{"compound": "amorphous SiO2 with 4.1×10¹⁴ OH/cm²", "system": "reaction O-H* + RuCp2 → O-Ru(C5H5)* + CpH (RuCp2 = bis(cyclopentadienyl)ruthenium) at a full inhibitor layer of (dimethylamino)trimethylsilane (bound by SiMe3(NMe2) + H* → SiC3H9* + C2H7N; 2.8 per nm²), 1.45 nm² surface unit cell", "method": "r²SCAN+rVV10", "remark": "one patch of a glass that a learned potential made; the slab has a lower form", "Bader charge of the reacting O atom at the transition state [e]": -1.44, "Bader charge of the reacting H atom at the transition state [e]": 0.41, "Bader charge of the reacting Ru atom at the transition state [e]": 0.83, "Bader charge of the reacting C atom at the transition state [e]": -0.18}